Computed values

* gaseous NbF4(OtBu), name: (tert-butoxo)tetrafluoroniobium: G0W0@ωB97X-D3(BJ)//ωB97X-D3(BJ) (remark: not checked against measurements) IE of occupied level 25, numbered from the top with degenerate levels merged 36.1 eV
* gas-phase ligand exchange Ir(cod)Cp + Al(CH3)3 → Ir(CH3)(cod) + Al(CH3)2Cp, cod: 1,5-cyclooctadiene: transition-state theory with Eckart tunneling on PW6B95-D3(BJ)//ωB97X-D3(BJ) (remark: not checked against measurements; in ωB97M-V at 300 °C it's limited by the products' separation, so only an upper bound; part of the path wasn't followed, so the barrier may be higher) base-10 logarithm of the limiting high-pressure rate constant k∞ in cm³ molecule⁻¹ s⁻¹ at 100 °C -31.6, base-10 logarithm of the limiting high-pressure rate constant k∞ in cm³ molecule⁻¹ s⁻¹ at 200 °C -26.6, base-10 logarithm of the limiting high-pressure rate constant k∞ in cm³ molecule⁻¹ s⁻¹ at 300 °C -23.4, base-10 logarithm of the limiting high-pressure rate constant k∞ in cm³ molecule⁻¹ s⁻¹ at 400 °C -21.1
* monoclinic ZrO2 in P21/c, Hf on Zr's site next to Ti on Zr's site, charge -1, spin 1/2, about C1 symmetry, nucleus: O with 1 Ti at 2.03 Å and 2 Zr at 2.04 to 2.11 Å, 2.03 Å from the atom with the most spin: PBEsol on HSE06 geometries isotropic part of the ¹⁷O hyperfine tensor 4.88 MHz, anisotropic part b of the ¹⁷O hyperfine interaction (A∥ = a_iso + 2b) -1.54 MHz, nuclear quadrupole coupling constant of ¹⁷O -1.15 MHz, net unpaired spin inside the atomic Voronoi polyhedron 0.013 electrons
* Cu₉Mg₂Y in P6₃/mmc, r2SCAN-relaxed structure: r2SCAN G/A (ballistic) across (0001) 0.766 ×10¹⁵ S/m², G/A (ballistic) across (10-10) 0.424 ×10¹⁵ S/m², G/A (ballistic) across (11-20) 0.436 ×10¹⁵ S/m², G/A (ballistic) across (10-11) 0.463 ×10¹⁵ S/m²
* non-crystalline Ga₂O₃, O atom (bonded to 3 Ga; 2.53 Å from the defect) at interstitial H (charge -1; as H on metal; nearest metals Ga at 1.6 Å, Ga at 1.8 Å, Ga at 2.8 Å, Ga at 2.8 Å and Ga at 3.0 Å): r2SCAN (remark: such values missed their lab check; a learned potential made the glass; usually not the lowest form at this charge; includes a lasting rearrangement of the glass) ¹⁷O quadrupolar coupling constant C_Q 4.05 MHz, asymmetry parameter of the nuclear quadrupole interaction 0.68
* BP(110) surface in F-43m, 19.2 Å thick slab, relaxed (1×1) surface cell, cleaved between planes 1.60 Å apart, both surfaces terminated by B and P, B atom 1.73 Å below the topmost atom: r2SCAN vertical shift from the bulk lattice site (positive towards the vacuum) 0.01 Å, magnitude of the lateral shift from the unrelaxed bulk position 0.01 Å, q_Bader 0.69 e, closest B-P contact 1.947 Å
* polar Pca2₁ phase of Hf₀.₅Zr₀.₅O₂ with 3.12 cat.% Ca and 3.12 cat.% W, fully relaxed, single Hf₁₅Zr₁₅CaWO₆₄ SQS: HSE06 (remark: not checked against measurements) bulk modulus (Voigt–Reuss–Hill average) 191 GPa, polycrystalline shear modulus in the Hill approximation 106 GPa
* hydrogen-terminated germanium (111) with one Ge-H bond per top-layer atom, etch step (*Ge)GeF3 + H2O(g) → *GeH + GeF3(OH)(g) (H2O breaking the last Ge-Ge back bond), in-plane cell area of 1.25 nm²: rev-vdW-DF2//r2SCAN+rVV10 (remark: r2SCAN+rVV10 missed its lab check on barriers) E_act (adsorbed reactants → TS) 2.11 eV, saddle-point energy relative to the separated-reactant asymptote 1.80 eV, backward activation energy Ea,b (adsorbed products as reference) 1.27 eV, overall reaction barrier, taken as the greatest climb from any state to a later one on the energy profile including desorption 2.11 eV
* reaction cyclo[CH(O)CHCHCHCH]* → (Cp)* + O* on Rh(111) precovered with 9.9 O per nm², A = 1.01 nm²: harmonic transition-state theory on rev-vdW-DF2 (remark: this method missed its lab check on clean surfaces' barriers; the layer rearranges into a higher form than its reference, and a lower one may exist; the search may have missed a lower arrangement of the layer) log10 of the site-normalized backward rate constant in s⁻¹ at unit coverages, 300 °C -0.9
* C-type Y₂O₃, Ge dopant on an Y site adjacent to a N dopant on an O site, charge 0, on the Y site with 6 O at 2.25 to 2.33 Å, atom: Y with 5 O at 2.17 to 2.41 Å and 1 N at 2.44 Å, 2.4 Å from the defect: r2SCAN ΔSCF (remark: such values missed their lab check, which had only other elements) ΔEB(Y 3d) relative to the same site in the perfect lattice -0.33 eV, Y 3d core-level shift with respect to the site-averaged pristine bulk value -0.35 eV, Y 3d BE shift due to initial-state effects, relative to the same lattice site in the pristine bulk -0.22 eV, final-state term of the Y 3d CLS (referenced to the equivalent site in the defect-free bulk) -0.11 eV
* hexagonal BN, Mg dopant on a B site adjacent to a N-on-B antisite defect, at the measured lattice, charge +2, spin 1/2, about C1 symmetry, nucleus: Mg with 4 N at 1.94 to 2.11 Å, part of the defect, 1.97 Å from the atom with the most spin: DD-PBE0 on HSE06 geometries (remark: the isotropic part lacks core polarization) ²⁵Mg Fermi contact term a_iso 7.55 MHz, b(²⁵Mg) = (A∥ − a)/2 -0.65 MHz
* In₂O₃(111) (bixbyite, hydroxylated, bridging OH: 3.4 nm⁻²), C atom (in C4H10Ga; bonded to 2 H, C and Ga; C-C 1.53 Å, C-Ga 1.97 Å) of the adsorbed product of the step O-H* + GaEt3 → O-GaEt2* + C2H6, surface coverage 0.56 nm⁻²: PBEsol ΔSCF on r2SCAN+rVV10 geometries (remark: its lab check passed, but had no case like this; the product may have lower forms) C 1s core ionization energy (relative to the vacuum level of the surface with no adsorbate, calibrated using one experimental peak) 287.87 eV
* bare 4H-SiC(11-20), etch step F2(g) → F (on 1 C) + F (on 1 Si) (F2 breaking its F-F bond), 1.07 nm² cell: r2SCAN+rVV10 zero-point energy correction to the reaction energy, from separated reactants to product 0.07 eV
* α-cristobalite SiO2(101) with 4.9 single silanols per nm², reaction O-AlMe(OiPr)* + NH3 → O-AlMe(NH2)* + iPrOH (co-reactant's ligand exchange; following O-H* + AlMe2(OiPr) → O-AlMe(OiPr)* + CH4; the grafted Al is bonded to one O and one OH of the surface), 1.63 nm² cell: transition-state theory on rev-vdW-DF2//r2SCAN+rVV10 (remark: r2SCAN+rVV10 missed its lab check on barriers) log10 of the reaction rate per free site (s⁻¹) from the gas phase at 1 Torr and 100 °C 4.3, log10 of the reaction rate per free site (s⁻¹) from the gas phase at 1 Torr and 200 °C 3.8, log10 of the reaction rate per free site (s⁻¹) from the gas phase at 1 Torr and 300 °C 3.5, log10 of the reaction rate per free site (s⁻¹) from the gas phase at 1 Torr and 400 °C 3.3, log10 of the rate constant (s⁻¹) for reaction from the adsorbed state at 100 °C 4.7, log10 of the rate constant (s⁻¹) for reaction from the adsorbed state at 200 °C 6.2
* single Mg atom adsorbed on Si(111) with a monolayer of Cl (one atop each top-layer Si atom): transition-state theory on PBEsol with r2SCAN+rVV10's prefactor (remark: the same calculation in r2SCAN+rVV10 missed its lab check on barriers; the adatom is metastable, as it's lower once it enters or rearranges the surface) hopping rate per path in the easiest direction at 25 °C 9.7e+07 s⁻¹, hopping rate per path in the easiest direction at 100 °C 8.9e+08 s⁻¹, hopping rate per path in the easiest direction at 250 °C 1.1e+10 s⁻¹, hopping rate per path in the easiest direction at 400 °C 4.4e+10 s⁻¹
* amorphous HfSiO4, reaction Si-O + CH3OH → Si-OCH3 + H-O of one molecule with one Si-O bond, at one 1.62 Å bond picked for a low transition state, with the attacked Si bonded to 4 O, and the leaving O to 1 Si and 2 Hf at angles of 93° and 171° to the bond: PBE0-D3(BJ) on r2SCAN+rVV10 geometries (remark: a learned potential made the glass; the attacked bond doesn't fully break) calculated cell bandgap at the Γ point after the reaction 6.76 eV
* an O vacancy near the interface of amorphous SiO2 on β-Ga2O3(-201), 3.0 Å into the β-Ga2O3 from interface 2, at a site bonded to 4 Ga: HSE06 (remark: one site in one model) integrated spin density in charge state +2 0.00 μ_B, shortest Ga-Ga distance across the vacancy in charge state +2 3.26 Å
* RhCl₃ + Si₂Cl₆ → Rh(SiCl₃)Cl₂ + SiCl₄ (silylation, gas phase): ωB97M-V on a saddle from the learned potential OrbMol-v2 (remark: not checked against measurements; DFT didn't confirm this saddle; a ground state's spin is unsure) relative electronic energy ΔE of the singlet TS (separated reactants as zero) 75.1 kJ/mol
* fluorine substituting for oxygen in amorphous gallium zinc oxide with Ga:Zn = 1:5, site average: HISS (remark: a learned potential made the glass; not checked against measurements) Fermi level, counted upwards from the conduction band minimum, at which the ion takes two electrons and parts into a neutral O vacancy and a distant ion (charge +1) -0.07 eV
* step N₂H₄* + F* → NH₂NH* + HF* on Ru(0001) with a preadsorbed F coverage of 11.8 nm⁻², A = 1.02 nm²: RPBE//rev-vdW-DF2 (remark: it binds differently on the clean surface) TS energy shift, covered minus clean surface, gas-referenced 0.97 eV
* the product complex of the gas-phase ligand exchange Sb(N(CH3)2)3 + Zn(C2H5)2 → Sb(N(CH3)2)2(C2H5) + Zn(N(CH3)2)(C2H5), singlet: PBE0-D3(BJ)//ωB97X-D3(BJ) (remark: not checked against measurements) 298 K enthalpy referenced to the isolated reactants -89.2 kJ/mol
* single Ca interstitial in borosilicate glass containing four B per 15 Si atoms, charge state 0, averaged over the lowest-energy site in each cell: r2SCAN (remark: the glass is a bond-switching model) q_Bader(Ca) 1.65 e, net magnetic moment (spin) 0.0 μ_B
* wurtzite-phase Al₀.₆₇Sc₀.₃₃N(0001) layer between two platinum (111) contacts held at the same potential, 8 cation planes thick, ordered alloy with zigzag chains of the rarer cation, fcc Pt strained to fit the film, abrupt single-domain model, with 1 N removed and 1 O added for each outermost cation at its top interface: RPBE on r2SCAN+rVV10 geometries (remark: not checked against measurements) Eup − E_down per unit area 0.53 J m-2
* bare anatase TiO2(101), C atom (bonded to 3 H and Si; one of 2 alike) of intact adsorbed SiMe2(NMe2)2, coverage 0.86 per nm²: HSE06 ΔSCF on r2SCAN+rVV10 geometries (remark: its lab check passed, but had no case like this) C 1s core ionization energy (relative to the vacuum level of the surface with no adsorbate, calibrated using one experimental peak) 289.87 eV
* a-InZnO (In:Zn = 1:2), O atom (bonded to 1 In and 3 Zn; 2.57 Å from the defect) at an O vacancy with one H 2.5 Å away (charge -1; as H on metal; the missing O was bonded to 1 In and 3 Zn; the metals nearest to the vacant site are In at 1.6 Å, Zn at 1.8 Å, Zn at 1.8 Å, Zn at 2.1 Å and In at 3.4 Å): LAK on r2SCAN geometries (remark: such values missed their lab check; a learned potential made the glass; it may ionize in a larger cell; metals trap two of the electrons, and in HSE06 such forms are almost never as stable as charge +1) ¹⁷O quadrupolar coupling constant C_Q 2.04 MHz
* RuSi in Pm-3m, Be diffusing by the vacancy mechanism, replacing ruthenium, with a ruthenium-site vacancy as its partner: optB86b-vdW on r2SCAN geometries (remark: the same calculation in r2SCAN missed its lab check; an upper bound) activation energy of diffusion at a fixed vacancy concentration 2.94 eV
* aqueous [Cu(C2H4NO2)3]⁻, distorted square pyramidal, doublet, ligand bound by 3 amine N and 2 carboxyl O; ligand, in any protonation state: glycinate: ωB97M-V/SMD//B3LYP-D4 with no outer waters HOMO energy -9.188 eV, orbital energy of the possibly diffuse LUMO 0.032 eV, solvation free energy (continuum model) -422.9 kJ/mol, dipole moment in the center-of-mass frame 22.08 D
* step AlI* → Al* + I* on the Al/Rh-terminated RhAl(110) surface with an O precoverage of 8.9 nm⁻², A = 1.01 nm²: harmonic transition-state theory on optB88-vdW//rev-vdW-DF2 (remark: the same calculation in rev-vdW-DF2 missed its lab check on clean surfaces' barriers; the surface itself rearranges; may include a further rebuilding of the surface) log10 of the forward rate coefficient in s⁻¹ at 200 °C 3.1, log10 of the forward rate coefficient in s⁻¹ at 300 °C 4.7, log10 of the forward rate coefficient in s⁻¹ at 400 °C 5.8, log10 of the site-normalized backward rate constant in s⁻¹ at unit coverages, 300 °C 6.1
* cubic Sc₂O₃, N dopant on an O site adjacent to a N dopant on an O site, charge +3, C1 symmetry, local vibrational mode: the only one, mainly a stretch of N-N: HSE06 at r2SCAN's lattice (remark: its lab check passed, but had no case like this) wave number within the harmonic approximation 2002 cm-1
* antipolar orthorhombic (Pbca) HfO2 with Ce on 6.25% of the cation sites, clamped to the polar phase's (001) plane at +3% biaxial strain, in its own lowest orientation, one quasi-random Hf30Ce2O64 cell: r2SCAN+rVV10 (remark: not checked against measurements) relative energy (polar Pca2_1 film = 0) -23.4 meV per formula unit
* p(2×2) buckled-dimer model of the bare Si₀.₅Ge₀.₅(100) surface, one impact of a neutral 35 eV Ar atom, incident along the normal, aimed at a point 0.1 Å from the highest atom, which is Ge, on a line that passes 0.09 Å from Ge at the top and 1.84 Å from Ge 1.7 Å below the top, slab at 0 K, at the moment of the greatest force on the projectile: PBEsol on r2SCAN geometries (remark: not checked against measurements; one trajectory, not a mean) potential energy with respect to the substrate at rest and the projectile at infinite separation 21.43 eV
* amorphous Ga-Zn oxide (Ga:Zn = 1:1), O atom (neighbours Ga at 1.84 Å (which has 4 O), Zn at 1.90 Å (4 O), Zn at 1.94 Å (4 O)), defect-free, quenched sample 8, 1 eV broadening, energy scale calibrated to ZnO's measured peak: r2SCAN with a full core hole (remark: not checked against measurements; a learned potential made the glass) maximum cross-section σ_max of the 1st of 2 O K-edge absorption peaks 1.23 Mb, absolute height of the 2nd of 2 peaks in the oxygen K-edge absorption spectrum 0.49 Mb